Calculated properties

formula, symmetry, system, method, remark, result, observed
trigonal W-Mo compound W2Mo, #164, "+3% biaxial strain in the (0001) plane, other dimensions held", PBEsol, -, DOS within ~0.2 eV of EF 0.518 states/eV per atom; Fermi velocity averaged over the Fermi surface 7.324 10⁵ m/s; E_strain 57.62 meV atom⁻¹; average in-plane stress (tensile positive) 18.61 GPa, -
tetragonal ordered NiSi0.5Ge0.5, #123, -, LDA, -, DOS within ~0.2 eV of EF 0.430 states/eV per atom, -
L12 MnZn3, #221, -, PBEsol, not the ground state, DOS within ~0.2 eV of EF 0.547 states/eV per atom; Fermi velocity averaged over the Fermi surface 4.835 10⁵ m/s; spin polarization near EF -15.53 %; largest on-site spin moment 2.636 Bohr magnetons, "MnZn3 (α): ordered moment = 2.5 μB (for Mn, neutron diffraction)"
hexagonal Ni-Fe compound NiFe, #187, +3% shear strain between [1-100] and [0001], optB88-vdW, -, DOS within ~0.2 eV of EF 0.955 states/eV per atom; Fermi velocity averaged over the Fermi surface 3.088 10⁵ m/s; spin polarization near EF -52.50 %; largest on-site spin moment 2.431 Bohr magnetons; E_strain 1.995 meV atom⁻¹; τ 1.907 GPa, "unstrained Fe0.5Ni0.5 (alloy, Fm-3m): ordered moment = 2.54 μB (single crystal, for Fe, 300 K, disordered, neutron scattering)"
PbSi2Ge3, I-4m2, -, PBE, doubtful, DOS within ~0.2 eV of EF 0.080 states/eV per atom, -
hexagonal lanthanum yttrium silicide La2Y2Si3, #187, at 4.5 GPa, PBE, -, DOS within ~0.2 eV of EF 0.934 states/eV per atom, -
orthorhombic Nb-Rh compound NbRh, #51, -, PBE, -, DOS within ~0.2 eV of EF 1.027 states/eV per atom; Fermi velocity averaged over the Fermi surface 3.988 10⁵ m/s, -
CrNbS4, -, sheet, PBE, -, DOS within ~0.2 eV of EF 0.360 states/eV per atom; largest on-site spin moment 0.862 Bohr magnetons, -
monoclinic niobium molybdenum sulfide NbMoS3, #11, -, PBE, -, DOS within ~0.2 eV of EF 0.361 states/eV per atom, -
tetragonal Ti-Au compound TiAu2, #139, -, PBEsol, -, DOS within ~0.2 eV of EF 0.607 states/eV per atom; Fermi velocity averaged over the Fermi surface 2.049 10⁵ m/s; spin polarization near EF 31.93 %; largest on-site spin moment 0.227 Bohr magnetons, -
MgPb, Pmma, +2% uniaxial strain along [010], PBEsol, -, DOS within ~0.2 eV of EF 0.421 states/eV per atom; Fermi velocity averaged over the Fermi surface 11.61 10⁵ m/s, -
Be3Mg, P-6m2, -, r2SCAN, -, DOS within ~0.2 eV of EF 0.130 states/eV per atom, -
IrNiGe, P63/mmc, -, PBE, -, DOS within ~0.2 eV of EF 0.557 states/eV per atom, -
In2GaN2As, P3m1, -, PBEsol, -, DOS within ~0.2 eV of EF 0.226 states/eV per atom, -
NbC, P-6m2, on the lattice of NbN, RPBE, -, DOS within ~0.2 eV of EF 0.713 states/eV per atom; Fermi velocity averaged over the Fermi surface 4.132 10⁵ m/s, -
cubic TiSi (titanium monosilicide), #225, -, PBEsol, -, "DOS within ~0.2 eV of EF 0.301 states/eV per atom; Fermi velocity averaged over the Fermi surface 3.499 10⁵ m/s; Drude ħω_p (rms average over x, y and z) 2.446 eV; direction-averaged resistivity scaling figure of merit (ρ0λ) 35.03 10⁻¹⁶ Ω m²", -
B2 TiPt, Pm-3m, -, PW91, -, DOS within ~0.2 eV of EF 1.437 states/eV per atom; Fermi velocity averaged over the Fermi surface 3.868 10⁵ m/s, -
rhombohedral gallium nickel oxide GaNiO3, #148, -, PBE, "not the ground state; doubtful: the run may have ended in a false, metastable or unconverged electronic or spin state", DOS within ~0.2 eV of EF 0.728 states/eV per atom; largest on-site spin moment 0.753 Bohr magnetons, -
As, Pm-3m, -, PBEsol+D3, -, DOS within ~0.2 eV of EF 0.437 states/eV per atom, -
hexagonal rhenium tungsten sulfide ReWS4, #187, -, PBE, -, DOS within ~0.2 eV of EF 0.594 states/eV per atom, -
CaSi2, I4/mmm, -, PBEsol, -, "DOS within ~0.2 eV of EF 0.352 states/eV per atom; Fermi velocity averaged over the Fermi surface 9.669 10⁵ m/s; Drude ħω_p (rms average over x, y and z) 7.389 eV; Drude ħω_p (c-axis component) 4.432 eV; direction-averaged resistivity scaling figure of merit (ρ0λ) 10.40 10⁻¹⁶ Ω m²; in-plane ρ0 × λ (⊥ c) 8.265 10⁻¹⁶ Ω m²", -
orthorhombic vanadium tin sulfide VSnS4, #65, -, r2SCAN, -, DOS within ~0.2 eV of EF 0.285 states/eV per atom; spin polarization near EF 69.91 %; largest on-site spin moment 1.327 Bohr magnetons, -
cubic tantalum silicide TaSi, #225, -, optB88-vdW, -, DOS within ~0.2 eV of EF 0.584 states/eV per atom; Fermi velocity averaged over the Fermi surface 6.476 10⁵ m/s, -
cubic Li-Pd-Ga compound Li2PdGa, #216, -, optB88-vdW, -, DOS within ~0.2 eV of EF 0.370 states/eV per atom; Fermi velocity averaged over the Fermi surface 8.409 10⁵ m/s, -
rhombohedral ordered GaP0.2Sb0.8, #160, -, PBE+D3(BJ), doubtful, DOS within ~0.2 eV of EF 0.040 states/eV per atom, -
orthorhombic Si7C, #38, "-3.6% biaxial strain in the (001) plane, other dimensions held", PBEsol, -, DOS within ~0.2 eV of EF 0.110 states/eV per atom, -
Cd5SeTe4, I4/mmm, at 4 GPa, revTPSS, -, DOS within ~0.2 eV of EF 0.376 states/eV per atom, -
cubic Ti-W-Mo-Ni compound TiWMoNi, #216, -, LAK, -, DOS within ~0.2 eV of EF 1.232 states/eV per atom; Fermi velocity averaged over the Fermi surface 2.744 10⁵ m/s, -
hexagonal copper magnesium oxide CuMgO2, #187, -, LDA, -, DOS within ~0.2 eV of EF 0.428 states/eV per atom; Fermi velocity averaged over the Fermi surface 3.091 10⁵ m/s, -
beta-tin, #141, -2% biaxial strain in the (001) plane, PBE, -, DOS within ~0.2 eV of EF 0.444 states/eV per atom; Fermi velocity averaged over the Fermi surface 12.99 10⁵ m/s, -
Si5C3, Cm, -, PBEsol, -, DOS within ~0.2 eV of EF 0.121 states/eV per atom, -
trigonal Hf-Nb compound Hf2Nb, #164, -, PBE, -, DOS within ~0.2 eV of EF 0.991 states/eV per atom, -